Computed values

PBEsol predicts that TiNbAlC (space group P-6m2) (+1.6% biaxial strain in the (0001) plane) has a N(E) within ~0.2 eV of EF of 0.368 states/eV per atom, a strain-induced change in total energy of 7.520 meV atom⁻¹ and a mean in-plane normal stress in the tension-positive convention of 5.362 GPa.

LDA predicts that ordered ReS0.5Se1.5 (space group P3m1) has a N(E) within ~0.2 eV of EF of 0.673 states/eV per atom.

AM05 gives Cu3Au-type Pt3Zn a N(E) within ~0.2 eV of EF of 0.840 states/eV per atom and an average vF of 4.518 10⁵ m/s.

r²SCAN predicts that K2AgCoF6 (space group Fm-3m) (+1% biaxial strain in the (001) plane) (remark: doubtful: the cells may differ in a second way, such as a distortion that only some of them made, so their differences needn't come from the stated change) has a N(E) within ~0.2 eV of EF of 0.953 states/eV per atom, a spin polarisation near the Fermi level of -71.22 % and a maximum local spin moment of 3.009 μB.

r²SCAN gives C15 HfFe2 (space group Fd-3m) (on the lattice of LuFe2) a N(E) within ~0.2 eV of EF of 0.479 states/eV per atom, a spin polarisation near the Fermi level of -3.69 % and a maximum local spin moment of 2.375 μB.

r²SCAN gives LiNi3Cu3Sn (space group Amm2) (-1.6% biaxial strain in the (100) plane) a N(E) within ~0.2 eV of EF of 0.456 states/eV per atom, a strain-induced change in total energy of 5.748 meV atom⁻¹ and a mean in-plane normal stress in the tension-positive convention of -4.820 GPa.

PBE gives V2GaN (space group P63/mmc) (-2% uniaxial strain along [0001]) a N(E) within ~0.2 eV of EF of 0.742 states/eV per atom, a strain-induced change in total energy of 2.907 meV atom⁻¹ and a σ (uniaxial, tension positive) of -3.978 GPa.

BLYP predicts that AgIn2Sn2 (space group Fmm2) (at 4 GPa) has a N(E) within ~0.2 eV of EF of 0.444 states/eV per atom.

r²SCAN+D3(BJ) predicts that YNbSe2Te2 (space group P-6m2) (at 2 GPa) has a N(E) within ~0.2 eV of EF of 0.883 states/eV per atom.

PBEsol gives Co2RuSi6 (space group P-3m1) a N(E) within ~0.2 eV of EF of 0.367 states/eV per atom.

vdW-DF-cx gives AuSn8Sb (space group C222) (+0.75% biaxial strain in the (010) plane) a N(E) within ~0.2 eV of EF of 0.475 states/eV per atom.

SCAN gives PbMoCSn (space group P3m1) a N(E) within ~0.2 eV of EF of 0.605 states/eV per atom and an average vF of 4.903 10⁵ m/s.